Simulation summary

Q: What does optB88-vdW//r2SCAN+rVV10 give for the reaction OH* + BuSH → SBu* + H2O (BuSH = butanethiol) on native oxide of Co metal (wurtzite CoO(0001) model, 5.7 bridging OH groups per nm²) (A = 1.40 nm² per cell) (remark: r2SCAN+rVV10 missed its lab check on barriers; this method nearly closes the oxide's gap)?
A: The ETS − E(separated reactants) is -1.12 eV.

Task: estimate the transition-state theory on rev-vdW-DF2//r2SCAN+rVV10 result for bis(ethylcyclopentadienyl)ruthenium adsorbed on a full inhibitor layer of (dimethylamino)trimethylsilane (bound by SiMe3(NMe2) → SiC5H14N* + ½ H2; 1.9 per nm²) on bare Ru(0001) (1.57 nm² cell) (remark: not checked against measurements; with estimated vibrations).
Answer: decadic logarithm of the molecular desorption rate constant in s⁻¹ at 150 °C 12.8

Task: estimate the HSE06 on r2SCAN geometries result for a Ga atom (bonded to 4 O at 1.80 to 1.93 Å) in amorphous InGaZnO4 of low density (4.75 g/cm³) (defect-free, quenched sample 2) (remark: such values missed their lab check; a learned potential made the glass).
Answer: C_Q(⁷¹Ga) 25.7 MHz

Task: estimate the LC-ωPBE-D3(BJ)/SMD//B3LYP-D4 result for the aqueous cleavage of the Si-N bond of Si(NH2)2(OH)-NH2 (a cluster model of silicon nitride) by HF (3 further explicit waters, etchant at 1 mol/L, associative path) (remark: this method missed its lab check; ωB97M-V's Si-N barriers are far below those from measured etch rates).
Answer: Δ‡G at 25 °C (greatest increase from the reactants or any preceding local minimum) 24.2 kJ mol⁻¹ and log10 of the pseudo-first-order Eyring rate constant per bond in s⁻¹ at 25 °C and 1 mol/L etchant 8.6

Q: What does HSE06 hybrid DFT give for an O vacancy near the interface of amorphous Al2O3 on amorphous InGa3Zn2O8 (4.9 Å into the amorphous InGa3Zn2O8 from interface 1, at a site bonded to 1 Ga + 1 In + 1 Zn) (remark: one site in one model)?
A: The total spin magnetisation in charge state +1 is 1 μB, the d_min(Zn-In) across the vacancy, q = +1 is 3.22 Å and the Hirshfeld spin on the main spin-bearing atom, In, q = +1 is 0.35 μB.

Q: What does a mean-field microkinetic model on optB88-vdW//rev-vdW-DF2 (worse than guessing on published processes) give for thermal atomic layer deposition of Ir on Ir(111) from Ir(acac)(CO)2 and HCOOH, with the metal precursor dosed first (doses: 10 Pa for 2 s then 100 Pa for 10 s, with 5 s purges, acac: acetylacetonate) (remark: this model missed its lab check; the model has no sink for the precursor's carbon, so any that stays limits growth; no sign that the precursor is stable)?
A: The maximum ALD window temperature in a 50–400 °C scan is 325 °C.

Q: What does r2SCAN-D4/SMD//B3LYP-D4 give for the reaction in which H2PO4⁻ helps water split the Si–N bond of the silicon nitride model fragment Si(NH2)2F-NHSiH3 in an aqueous medium (3 extra explicit H2O, [etchant] = 1 M, associative pathway) (remark: this method missed its lab check)?
A: The Gibbs energy of the eighth transition state relative to the separated reactants (Si-N breaks, 25 °C) is -31.9 kJ/mol and the product-complex free energy at 25 °C, referenced to the free reactants is -80.2 kJ mol⁻¹.

Q: What does r2SCAN meta-GGA give for the (C_Si–Hf_Si) defect complex in β-Si3N4 (P63/m, hexagonal) (charge -2, C1 symmetry, local vibrational mode: the 2nd highest of 2, mainly a stretch of N-C)?
A: The ν_harm is 1249 cm⁻¹, the harmonic LVM frequency (defect carbon as ¹³C instead of ¹²C) is 1225 cm⁻¹ and the harmonic frequency ω with nitrogen-15 substituted for one nitrogen-14 atom at a distance of 1.38 Å from the defect's carbon is 1233 cm⁻¹.

Task: estimate the r2SCAN on HSE06 geometries result for the C_O defect in α-Al2O3 (charge -1, spin 1/2, about C2 symmetry, nucleus: Al with 5 O at 1.87 to 2.10 Å and 1 C at 1.96 Å, 1.96 Å from the atom with the most spin, mean of 2 alike).
Answer: ²⁷Al CQ -11.6 MHz and spin-up minus spin-down electron count in the atom's Voronoi cell 0.028 electrons

Task: estimate the transition-state theory on rev-vdW-DF2//r2SCAN+rVV10 result for the reaction O-H* + Ru(tmm)(CO)3 → O-Ru(CO)3(tmm·H)* (Ru(tmm)(CO)3 = tricarbonyl(trimethylenemethane)ruthenium) on OH-terminated a-MoO3 (4.1 OH/nm²) as a model for molybdenum native oxide (surface cell area 1.46 nm², p = 10 Pa) (remark: this method missed its lab check on sticking probabilities; one patch of a glass that a learned potential made; the product can fall back, so it assumes a further step that takes 1 s).
Answer: log10 of the site-normalised net rate (s⁻¹) at 150 °C, parallel reactions not considered -2.6, log10 of the site-normalised net rate (s⁻¹) at 250 °C, parallel reactions not considered -3.9, log10 of the site-normalised net rate (s⁻¹) at 350 °C, parallel reactions not considered -5.4 and log10 of the site-normalised net rate (s⁻¹) at 450 °C, parallel reactions not considered -6.5

Task: estimate the r2SCAN+rVV10 result for layered hexagonal (held flat) ZnO with Mg on 50% of the cation sites (clamped to the wurtzite phase's (0001) plane at -3% biaxial strain, one quasi-random Zn24Mg24O48 cell) (remark: not checked against measurements).
Answer: lattice constant a 3.150 Å and c-axis length 5.173 Å

Task: estimate the HSE06 on r2SCAN+rVV10 geometries result for wurtzite GaN co-doped with Ca (4.17% of cation sites) and Nb (2.08% of cation sites) (unstressed, one Ga45Ca2NbN48 SQS, +P to −P along the lowest unconstrained path located, 48 f.u. switched) (remark: not checked against measurements).
Answer: activation barrier for ferroelectric switching 100.1 meV per formula unit

Task: estimate the HSE06 ΔSCF on r2SCAN+rVV10 geometries result for a Si atom (bonded to 3 H and N) of intact adsorbed SiH3(NiPr2) on bare Si(100) in the p(2×2) buckled-dimer reconstruction (adsorbed at an areal density of 0.85/nm²) (remark: not checked against measurements; at best metastable, as a reacted form is lower).
Answer: Si 2p3/2 CLS (reference: Si bonded to 3 H and N in SiH3(NiPr2) gas) 0.07 eV

Task: estimate the r2SCAN+rVV10 result for a slab model of the tetragonal HfO2 (101) surface (P42/nmc, free-standing, 2 cation layers) (3.6 x 3.6 x 5.2 Å reference cell for hkl, uncovered surfaces) (remark: not checked against measurements).
Answer: mean cation–anion bond length in cation layer 1 (numbered from the surface, average of the two faces) 2.164 Å

Q: What does r2SCAN+rVV10 give for the reaction O-H* + Ru(tmm)(CO)3 → O-Ru(CO)3(tmm·H)* (Ru(tmm)(CO)3 = tricarbonyl(trimethylenemethane)ruthenium) at a full inhibitor layer of acetylacetone (enol) (bound by Hacac + OH* → C5H7O2* + H2O; 3.0 per nm²), less one molecule per cell, on hydroxylated m-ZrO2(-111) surface (4.5 bridging OH/nm²) (A = 1.33 nm² per cell) (remark: not checked against measurements; the reference layer relaxed to a lower form)?
A: The ETS − E(separated reactants) is 0.96 eV, the activation barrier relative to the adsorbed state is 1.57 eV, the shift of the transition-state energy by the inhibitor, inhibited less uninhibited surface, each at its best site is 0.74 eV and the energy of the adsorbed products relative to the separated reactants is 0.18 eV.

Q: What does PBEsol on HSE06 geometries give for the Zn_Si defect in quartz (SiO2) (P3221, trigonal) (charge -1, spin 1/2, about C2 symmetry, nucleus: O with 1 Si at 1.59 Å and 1 Zn at 1.86 Å, with the most spin, mean of 4 alike) (remark: the sign means little, as η is near 1)?
A: The ¹⁷O quadrupolar coupling constant CQ is 4.15 MHz.

Q: What does TASK give for a Ga vacancy near the interface of Al2O3 on GaN(0001) (4.2 Å deep in GaN from interface 2, the N-polar (000-1) face of GaN in contact with Al2O3, 4-fold N coordinated) (remark: one site in one model; the defect moves or rebonds away from this site; includes a wider rearrangement of the stack; not converged with the cell's size; an unsure charge correction; the same calculation in HSE06 missed its lab check)?
A: The effective correlation energy U_eff at charge state +3 is 1.20 eV.

Q: What does harmonic transition-state theory on optB88-vdW//rev-vdW-DF2 give for the reaction Co(CH2CHCH2)* + H* → Co* + CH3CHCH2* on Al/Co-terminated CoAl(110) (remark: the same calculation in rev-vdW-DF2 missed its lab check on barriers; the program warned about an electronic state)?
A: The log₁₀(k1/s⁻¹), forward step, per site with θ = 1 for each adsorbed reactant, T = 200 °C is -3.1, the log₁₀(k1/s⁻¹), forward step, per site with θ = 1 for each adsorbed reactant, T = 300 °C is -0.4, the log₁₀(k1/s⁻¹), forward step, per site with θ = 1 for each adsorbed reactant, T = 400 °C is 1.5 and the log10 of the reverse reaction rate per site in s⁻¹ at unit coverages and 300 °C is 3.5.

Q: What does r2SCAN+rVV10 give for the reaction SiH3* + H* → SiH2* + H2(g) (elimination from an adsorbed fragment; the group's H leaves with the other site's H) at the two atoms of one dimer (Ge-SiH3 and Ge-H) on otherwise H-covered Ge(001)-2×1 (2.56 nm² cell) (remark: not checked against measurements; a spin crossing wasn't calculated)?
A: The activation energy barrier (Ea) is 2.39 eV and the overall activation energy, largest rise from any state to a later one, with desorption included is 2.39 eV.

Task: estimate the HISS result for oxygen vacancy in amorphous In–Ga–O (In:Ga = 1:1) (average over sites) (remark: a learned potential made the glass; not checked against measurements; some of its traps are shallow in r2SCAN, and may ionise in a larger cell).
Answer: (2+/0) thermodynamic transition level below the conduction band edge 0.02 eV, EC − ε(+2/0) after any downhill hop in each charge state -0.06 eV and EC − ε(+2/0), both charge states at one site 0.34 eV

Q: What does r2SCAN+rVV10//rev-vdW-DF2 give for the reaction Mo((CH3)3CN)2(N(CH3)2)* → Mo((CH3)3CN)2* + N(CH3)2* on Mo(321) (remark: the same calculation in rev-vdW-DF2 missed its lab check)?
A: The reaction barrier measured from the adsorbed reactant is 0.59 eV.

Task: estimate the ωB97M-V/C-PCM//B3LYP-D4 result for the aqueous cleavage of the Ge-Ge bond of GeH(GeH3)(OH)-GeH3 (a cluster model of germanium) by OH⁻ (3 further explicit waters, etchant at 1 mol/L, associative path) (remark: this method missed its lab check).
Answer: free energy of the pre-reaction complex with respect to the isolated reactants at 25 °C 12.2 kJ mol⁻¹, G_rel of the Ge–O bond-forming, H-transfer transition state TS1 (25 °C, zero at separated reactants) 32.5 kJ mol⁻¹, relative free energy ΔG of the adduct IM1 at 25 °C (separated reactants taken as zero) 21.8 kJ mol⁻¹, Gibbs free energy of TS2 (Ge–Ge bond cleavage) relative to the separated reactants at 25 °C 53.7 kJ mol⁻¹, free energy of intermediate 2, with the bond cleaved and a new group on the centre, relative to the isolated reactants at 25 °C 43.3 kJ mol⁻¹ and free energy of the H-transfer transition state TS3 relative to the isolated reactants at 25 °C 70.1 kJ mol⁻¹

Q: What does DFT (PBEsol) give for Hf0.5Zr0.5O2 (polar orthorhombic Pca2₁) doped with Mg on 9.38% of the cation sublattice and charge-balanced by vacancies on 4.69% of O sites (zero stress, one Zr15Hf14Mg3O61 special quasirandom structure (SQS)) (remark: not checked against measurements)?
A: The arithmetic mean of the Voigt and Reuss bulk moduli is 187 GPa and the Hill shear modulus, GH is 79 GPa.

Q: What does rev-vdW-DF2//r2SCAN+rVV10 give for the etch step (*Si)2GeF2 + F2(g) → (*Si)GeF3 + *SiF (F2 breaking the Ge-Si back bond; once the site has reacted with 1 F2) on Si0.5Ge0.5(100)-2×1 capped with one F per dimer atom (bonded neighbors of one Ge in the initial state: F (1.72 Å), F (1.77 Å), Si (2.39 Å), Si (2.40 Å), lateral cell area 1.22 nm²) (remark: not checked against measurements; one random arrangement of the alloy)?
A: The reaction energy referenced to the separated reactants is -6.17 eV and the lowest reaction energy found among the sites, separated reactants to product is -6.48 eV.